AlPS4 (aluminum thiophosphate) (No. 12), neutral S vacancy defect (VS) (1-fold site), periodic cell with 48 atoms | HSE06+D3(BJ) | calculated width of the largest electronic gap close to EF: 2.651 eV | calculated energy of the lowest unoccupied state relative to the highest occupied state: 2.651 eV
Li3CeBi2 (P-3m1) | HSE06 | max. atomic spin moment ms: 0.992 μB
RuNi4Si10 (R-3m), Ge substituting for Si (site 4 of 5), 10% Ge | OFR2 | density of states N(E) averaged over approximately EF ± 0.4 eV: 0.279 states/eV per atom
AgCuFe2O4 (No. 187), Ag-site Mn (MnAg), sublattice concentration 1/4 | r2SCAN | substitution energy E_sub: -1.06 eV
Ga3In4P3Sb4 (No. 1), In-site Mg (MgIn) (site 2 of 4), sublattice concentration 1/8 | PBEsol (remark: doubtful) | substitution energy E_sub: -0.01 eV
VP2O7 (P1), neutral V-on-P antisite, 40-atom cell | RS-DDH | calculated width of the largest electronic gap close to EF: 4.775 eV | calculated energy of the lowest unoccupied state relative to the highest occupied state: 4.775 eV | M_tot per cell: 4 μB | max. atomic spin moment ms: 0.786 μB
Ag2Se3Sn (No. 43) | MS0 (remark: doubtful: it includes the strain energy of another functional's geometry) | E_f: -0.21 eV atom⁻¹
ZnZr5 (110) surface (No. 123), 4.5-Å-thick slab | PET-MAD-S 1.6 (machine-learned potential) | surface energy per unit area: 1.51 J/m^2
Ba2CaO6Re (100) surface (No. 87), 8.8-Å-thick slab | r2SCAN | density of states N(E) averaged over approximately EF ± 0.2 eV: 0.505 states/eV per atom
HfSn2S6 (P-31m), sheet, 1 layer | PET-OMAD-S+D3(BJ) (machine-learned potential) | cleavage energy Ecl: 0.50 J/m^2
Au3Ni (110) surface (No. 123), 8.2-Å-thick slab | r2SCAN | surface energy per unit area: 1.30 J/m^2
Mg3YZn3 (0001) surface (No. 176), 11.4-Å-thick slab | optB86b-vdW (remark: doubtful: it includes the strain energy of another functional's geometry) | surface energy per unit area: 1.10 J/m^2